interstitial H in amorphous In-Ga oxide (In:Ga = 2:1), 180-atom sample no. 7 / HSE06 + transition-state theory with r²SCAN prefactors (remark: a learned potential made the glass; the activation energy is too high, to judge by measurements) / activation energy Ea for diffusion of the defect with charge +1 between 100 and 400 °C: 1.41 eV / log10 of the pre-exponential factor of the diffusion coefficient in cm²/s, q = +1, from 100 to 400 °C: -1.0
amorphous InGaZnO4 with an O vacancy, sample #4, 168 atoms / HISS + transition-state theory with r²SCAN prefactors (remark: a learned potential made the glass; not checked against measurements; the highest saddle's energy is only estimated) / activation energy Ea for diffusion of the defect with charge +2 between 100 and 400 °C: 1.61 eV / log10 of the pre-exponential factor of the diffusion coefficient in cm²/s, q = +2, from 100 to 400 °C: -1.3
H at an interstitial site in amorphous In-Zn oxide (In:Zn = 1:2 at. ratio), sample #4, 156 atoms / HSE06 (relaxed in HSE06) + transition-state theory with r²SCAN prefactors (remark: a learned potential made the glass; the activation energy is too high, to judge by measurements) / activation energy Ea for diffusion of the defect with charge +1 between 100 and 400 °C: 1.13 eV / log10 of the pre-exponential factor of the diffusion coefficient in cm²/s, q = +1, from 100 to 400 °C: -1.5
hydrogen interstitial defect in amorphous In-Ga-Zn oxide of metal composition In:Ga:Zn = 1:2:1, sample #4, 171 atoms / HSE06 + transition-state theory with r²SCAN prefactors (remark: a learned potential made the glass; the activation energy is too high, to judge by measurements) / activation energy Ea for diffusion of the defect with charge +1 between 100 and 400 °C: 1.39 eV / log10 of the pre-exponential factor of the diffusion coefficient in cm²/s, q = +1, from 100 to 400 °C: -1.5
hydrogen interstitial defect in amorphous In-Ga-Zn oxide of metal composition In:Ga:Zn = 5:1:3, sample #2, 168 atoms / HISS + transition-state theory with r²SCAN prefactors (remark: a learned potential made the glass; the activation energy is too high, to judge by measurements; the highest saddle's energy is only estimated) / activation energy Ea for diffusion of the defect with charge +1 between 100 and 400 °C: 1.71 eV / log10 of the pre-exponential factor of the diffusion coefficient in cm²/s, q = +1, from 100 to 400 °C: 0.2
hydrogen interstitial defect in amorphous In-Ga-Zn oxide of metal composition In:Ga:Zn = 1:3:2, sample #3, 168 atoms / HSE06 (relaxed in HSE06) + transition-state theory with r²SCAN prefactors (remark: a learned potential made the glass; the activation energy is too high, to judge by measurements) / activation energy Ea for diffusion of the defect with charge +1 between 100 and 400 °C: 1.71 eV / log10 of the pre-exponential factor of the diffusion coefficient in cm²/s, q = +1, from 100 to 400 °C: -1.5
V_O in a-In-Ga-Zn-O (In:Ga:Zn = 1:3:6), sample #2, 154 atoms / HSE06 + transition-state theory with r²SCAN prefactors (remark: a learned potential made the glass; not checked against measurements; corrected for the glass's own relaxation) / activation energy Ea for diffusion of the defect with charge +2 between 100 and 400 °C: 1.82 eV / log10 of the pre-exponential factor of the diffusion coefficient in cm²/s, q = +2, from 100 to 400 °C: -0.7
interstitial H in amorphous In-Ga-Zn oxide (In:Ga:Zn = 2:1:2), 161-atom sample no. 7 / HSE06 (relaxed in HSE06) + transition-state theory with r²SCAN prefactors (remark: a learned potential made the glass; the activation energy is too high, to judge by measurements) / activation energy Ea for diffusion of the defect with charge +1 between 100 and 400 °C: 1.37 eV / log10 of the pre-exponential factor of the diffusion coefficient in cm²/s, q = +1, from 100 to 400 °C: -0.9